DFT results

Formula; Symmetry; Functional; Remark; Energy of mixing from In3Ga and Cu3Ga in the Pm-3m structure [meV/atom]
ordered In0.5Ga0.5Cu; P4/mmm; PBEsol; doubtful: the cell and its end members may not have kept one structure; 147.6